Calculated properties

gaseous MoCl4(NEtMe), name: tetrachloro(ethylmethylamido)molybdenum / ωB97M-V//ωB97X-D3(BJ) (remark: not checked against measurements) / vertical electron affinity 2.96 eV / adiabatic electron affinity 3.69 eV / anion vertical detachment energy 3.89 eV